Computed values

Compound, Space group, System, Functional, Remark, Result
solid Al(C12H22N3)(Me)2 (C12H22N3 has SMILES CN(C)Cc1ccc(CNC(C)(C)C)[n-]1), -, "P21/c phase, molecular solid, 4 formula units in each primitive cell", r²SCAN-D4//rev-vdW-DF2, the same calculation in rev-vdW-DF2 missed its lab check on differences between like compounds, static sublimation energy without vibrational contributions 118.4 kJ/mol; estimated sublimation enthalpy ΔH_sub at 298 K (static ΔE_sub − 2RT) 113.5 kJ/mol; dispersion component (D4) of the static energy of sublimation 69.0 kJ/mol
gas-phase dissociative electron attachment e⁻ + Ru(EtCp) → Ru + EtCp⁻, -, -, r²SCAN-D4//ωB97X-D3(BJ), not checked against measurements; an atom's spin-orbit lowering may be too small, thermochemical threshold at 0 K 1.51 eV
IGZO, P2/m, "pair made of N at the O position and F at the O position, chemically ordered cations, lowest-energy relaxed structure in each charge state", DD-r²SCAN, the pair may not be bound; the supercell may bias an open shell's anisotropy; not checked against measurements, "minimum principal component of the elastic dipole tensor, charge state +3, Fermi level at the valence band maximum (positive for expansion) 9.2 eV; second-largest principal value of the elastic dipole tensor Pij at q = +3 with the Fermi level at the valence band edge (positive sign for expansion) 15.9 eV; largest principal value of the elastic dipole tensor in charge state +3 with the Fermi level at the VBM (positive for lattice expansion) 31.4 eV"
indium arsenide, -, Ta at the In position, r²SCAN+rVV10 with HSE06 band edges, "spin-orbit coupling matters here, and is left out; less sure for a partly filled d or f shell; this method missed its lab check", (2+/+) CTL above the VBM 0.38 eV; (2+/+) CTL below the CBM 0.05 eV
"one Ni atom on a perfect, vacancy-free 1H-MoS2 ML sheet (freestanding)", -, relaxed adsorption geometry, r²SCAN+rVV10, this method missed its lab check, d⊥ from the sheet mid-plane 2.50 angstrom
beta-gallium oxide, -, "pair made of a Ga self-interstitial and Al at the Ga position, Ga site (4 × O, 1.84–1.87 Å), q = +1", r2SCAN, such values missed their lab check, "O 1s binding energy shift from the defect-free crystal in the initial-state approximation, for one atom 1.4 Å from the defect centre (lower value of 2 site types at this distance) 0.09 eV; initial-state O 1s core-level shift (CLS, binding-energy scale) from pristine bulk for one atom in the shell 1.4 Å from the defect center, higher in value of the shell's 2 site classes 1.00 eV; O 1s core-electron binding energy shift ΔCEBE referenced to defect-free bulk (initial-state model, mean of 4 atoms at a distance of 2.6 Å from the defect centre) 0.15 eV; O 1s core-electron binding energy shift ΔCEBE referenced to defect-free bulk (initial-state model, mean of 2 atoms at a distance of 3.7 Å from the defect centre) 0.53 eV; O 1s EB(defective) − EB(pristine), initial state only, single atom, 3rd highest value of 3 kinds of site at 4.2 Å from the defect centre 0.16 eV; initial-state ΔEB(O 1s) w.r.t. perfect crystal (one atom at r = 4.2 Å from defect center, 2nd highest value of 3 site types at this r) 0.27 eV"
Y single atom on suspended monolayer h-BN containing a four-atom vacancy cluster (N + 3 nearest neighbours), -, transition state for permeation through the layer, r²SCAN+rVV10, -, E_def(sheet) 1.00 eV
gas-phase insertion pathway from SiCl4 + SiF2 to SiCl3SiClF2, -, -, ωB97M-V//ωB97X-D3(BJ), -, Eckart tunnelling correction κ for the highest-energy TS at 100 °C 1; Eckart tunnelling correction κ for the highest-energy TS at 200 °C 1; Eckart tunnelling correction κ for the highest-energy TS at 300 °C 1; Eckart tunnelling correction κ for the highest-energy TS at 400 °C 1
"one He atom + pristine 1L-TaS2 (1H phase, no substrate)", -, at the penetration transition state, rev-vdW-DF2, -, "harmonic frequency of the adsorbate's highest mode (frozen substrate) 738 cm-1; ω_harm of the guest (2nd highest mode, fixed sheet) 672 cm-1; magnitude of the imaginary frequency along the path for a fixed sheet 554 cm-1"
the reaction Ta(CH3)3Cl* + AlH(CH3)2Cl* → TaH(CH3)3Cl* + Al(CH3)2Cl* on Al-terminated Al3Ta(110), -, -, harmonic transition-state theory on optB88-vdW//rev-vdW-DF2, the same calculation in rev-vdW-DF2 missed its lab check on barriers, log10 of the forward reaction rate per site in s⁻¹ at unit coverages and 200 °C 1.0; log10 of the forward reaction rate per site in s⁻¹ at unit coverages and 300 °C 2.8; log10 of the forward reaction rate per site in s⁻¹ at unit coverages and 400 °C 4.1; log10 of the reverse reaction rate per site in s⁻¹ at unit coverages and 300 °C 4.5
non-crystalline SiBCN with 8 atom % H (represented by Si28B24N54C8H10), -, "reaction Si-C + H2O → Si-OH + H-C of one molecule with one Si-C bond, one representative 1.81 Å Si–C bond, first shell of attacked Si: 2 N + 2 C, of leaving C: 2 B + 2 Si at 81°, 104° and 132° from the bond, values for the reacted structure", r²SCAN+rVV10, the glass is a bond-switching model; other bonds change too; the attacked bond doesn't fully break, Si–C distance (attacked atom to leaving atom) 2.02 angstrom; Si–O distance (attacked atom to the molecule's O) 1.78 angstrom; O(molecule)–H(transferred) distance 2.00 angstrom; C(leaving)–H(transferred) distance 1.10 angstrom
the gas-phase dissociative electron attachment e⁻ + WO2(NEtMe)2 → WO(NEtMe)2⁻ + O, -, -, r²SCAN-D4//ωB97X-D3(BJ), not checked against measurements, thermochemical threshold at 0 K 7.18 eV
anatase TiO2 co-doped with 1 Al on Ti and 1 Cl on O sites per 16 formula units, -, "lowest-energy configuration found, relaxed to zero stress, space group P1, parent anatase axes with a ≤ b, single domain at 0 K and constant strain", LDA, "the same calculation in r2SCAN+rVV10 missed its lab check; the cell is polar, so this may be a frozen ferroelectric's response", "effective dielectric constant along the b axis over a ±1 MV/cm field range 69.5; ΔPb at 1 MV/cm (stiffer polarity) 5.56 μC/cm2; energy storage density at 1 MV/cm along b, in the stiffer direction 2.66 J/cm³; P_ind along b at 1 MV/cm (softer field polarity) 6.57 μC/cm2; energy storage density at 1 MV/cm along b, in the softer direction 3.17 J/cm³"
rutile-type TiO2 with 1 substitutional Ba on the Ti sublattice and 1 vacancy on the O sublattice per 16-formula-unit cell, -, "lowest-energy configuration in the search, zero-stress geometry, symmetry P1, a ≤ b along the parent rutile axes", PBEsol on r²SCAN+rVV10 geometries, not checked against measurements; the rutile cell is partly reconstructed; the rutile cell can't hold a distortion that may lower it, average BEC of O along a -2.69 e; bb component of the Born effective charge tensor averaged over O sites -2.80 e; mean oxygen Born dynamical charge along c -3.23 e
low-cristobalite SiO2(101) (single-silanol coverage: 4.9 nm⁻²), -, "band of the O-H stretch of hydrogen-bonded OH bonded to Si (the lower in wavenumber of 2 such; one mode per cell) at the reacting site after the step O-SiH2I* + H2O → O-SiH2(OH)* + HI (earlier: SiH2I2 binds at O-H and loses I as HI), in-plane cell area of 1.6 nm²", r²SCAN+rVV10, not checked against measurements; the product may have lower forms, per-cell infrared absorption intensity for light polarized normal to the surface 160 km/mol
gaseous Fe(guan)3, -, "guan: N,N'-diisopropyl-2-dimethylamidoguanidinato", PBE0-D3(BJ), a ground state's spin is unsure, "permanent dipole moment 0.00 D; highest occupied molecular orbital eigenvalue, ε_HOMO -5.26 eV; calculated H-L gap 3.87 eV; ZPVE 2286.7 kJ/mol; S⦵(298 K) 1090 J/(mol K); wavenumber of the strongest IR-active mode in the harmonic approximation 1555 cm-1"
gas-phase dissociative electron attachment e⁻ + Se(iPr) → Se⁻ + iPr, -, -, CCSD(T)//ωB97X-D3(BJ), not checked against measurements, thermochemical threshold at 0 K 0.57 eV
surface reaction CH2C(O)O* + O* ⟶ CHC(O)O* + OH* on the Ru(10-11) slab, -, -, harmonic transition-state theory on r²SCAN+rVV10//rev-vdW-DF2, the same calculation in rev-vdW-DF2 missed its lab check on barriers, log10 of the forward reaction rate per site in s⁻¹ at unit coverages and 200 °C -4.0; log10 of the forward reaction rate per site in s⁻¹ at unit coverages and 300 °C -0.9; log10 of the forward reaction rate per site in s⁻¹ at unit coverages and 400 °C 1.2; log10 of the reverse reaction rate per site in s⁻¹ at unit coverages and 300 °C 4.6
gaseous SbOF2, -, name: difluorooxoantimony, PBE0-D3(BJ)//ωB97X-D3(BJ), not checked against measurements, ionisation energy (vertical) 11.51 eV; vertical EA 3.31 eV; adiabatic EA 3.72 eV; VDE of the anion 4.03 eV
m-hafnium oxide, -, "Ir at the Hf position, total magnetization (μB): 3 for q = +2, 2 for q = +1, metastable minimum for q = +1", DD-r²SCAN, "the spin is unsure; the carrier changes its orbital on the way; the host also self-traps holes; such barriers missed their lab check, and real ones can be far lower", "classical thermal barrier for hole capture from the 1D configuration-coordinate model, starting charge state +1 0.07 eV; nonradiative hole capture barrier in the Marcus approximation, charge state +1 before capture 0.05 eV"
an isolated pair of neutral I and Xe atoms, -, "lowest electronic state found, the interaction energy over the bare nuclei's repulsion", scalar-relativistic r²SCAN, not checked against measurements, interatomic screening function at 1.4 Å separation 0.00283; interatomic screening function at 1.5 Å separation 0.00218; interatomic screening function at 1.6 Å separation 0.00167; interatomic screening function at 1.8 Å separation 0.000992; interatomic screening function at 2 Å separation 0.000572; interatomic screening function at 2.2 Å separation 0.000320
free pair of neutral phosphorus and bismuth atoms, -, "lowest-energy electronic solution found, vs. two non-interacting atoms", scalar-relativistic ωB97M-V, not checked against measurements, pair interaction energy at an interatomic distance of 0.7 Å 629.0 eV; pair interaction energy at an interatomic distance of 0.8 Å 384.7 eV; pair interaction energy at an interatomic distance of 0.9 Å 240.3 eV
β-silicon carbide, -, "Te at the C position, charge state +1, 1 unpaired electron", HSE06, -, onsite force constant Φii of the tellurium atom along any direction 25.6 eV/Å²
intermediate in the aqueous cleavage of the Si-Si bond of SiH(SiH3)2-SiH3 (a cluster model of silicon) by HF2⁻ with NH4⁺, -, "3 further explicit waters, etchant at 1 mol/L, its parts already together, associative path; at this point: adduct", B3LYP-D4/C-PCM, -, Si–Si(leaving group) distance 2.464 angstrom; silicon–fluorine distance in the new bond 1.948 angstrom; angle θ between the newly formed bond and the bond to the leaving group (LG) 175 degrees